r2SCAN on r2SCAN+rVV10 geometries gives a Cl atom (bonded to 2 Ga) of intact adsorbed Ga2Cl6 on SiO2(101) (α-cristobalite, single SiOH: 4.9 nm⁻²) (surface coverage 0.61 nm⁻²) (remark: partly dissociated, with a bond stretched by over 18%) a Bader charge of Cl (ground state) of -0.56 e, a Bader charge of Cl (with the core hole, counting its charge) of 0.07 e and an adsorbate's gain of Bader electrons with the core hole (which overstates the charge transfer) of 0.08. DFT-HSE06 predicts that Ta substituting for Hf next to Sn substituting for Hf (TaHf–SnHf) in monoclinic hafnia (space group P21/c) (spin magnetic moments of 1 and 2 μB in charge states -2 and -3, respectively) (remark: the pair isn't bound at some charges; the host also self-traps holes; such energies were too low in their lab check) has a vertical emission energy if radiative (hole capture at charge -3) of 4.76 eV.